First-principles data

Q: What does DFT (r2SCAN) give for the (0001) face of Al₂Ti₅C₃ (R3̄m) (remark: on the Al side of (0001), nearest to Al)?
A: The activation barrier E_a for H₂O(ads) dissociation calculated with the r2SCAN functional is 0.48 eV and the r2SCAN TS energy for H₂O dissociation relative to the gas-phase molecule and clean surface is -0.103 eV.

Q: What does DD-r2SCANH with spin-orbit coupling give for AgZn2InS4 (I-42m)?
A: The calculated bandgap energy is 2.58 eV.
In the lab, Ag0.5In0.5ZnS2 (alloy) shows an optical gap of 1.95 eV (solid solution of ZnS and AgInS2).

Q: What does DFT (r2SCAN) give for VTaTi₄ (C2/m)?
A: The shear modulus G is 37 GPa and the Young's modulus of elasticity is 100 GPa.

Q: What does hybrid DFT (HSE06) give for MgSbS₂Cl (C2/m)?
A: The calculated bandgap energy is 2.75 eV.

Task: estimate the DD-r2SCANH with spin-orbit coupling result for Zn₂Te₃O₈ (C2/c).
Answer: DD-r²SCANH E_g(min. direct) − E_g(fundamental) 0.00 eV

Q: What does DFT (r2SCAN) give for AgCo₂La₂ (Cmmm)?
A: The formation energy per atom is -0.09 eV atom⁻¹.

Q: What does HSE06+D3 give for the point defect Vac_Se (q = 0) in MoSe₂ (P6₃/mmc)?
A: The change in total cell magnetization due to one vacancy is 0.00 μ_B.

Q: What does DFT (r2SCAN) give for the (001) face of ZnPd₆Nb (P4/mmm)?
A: The r2SCAN-calculated energy of nondissociative adsorption of H₂S is -0.65 eV.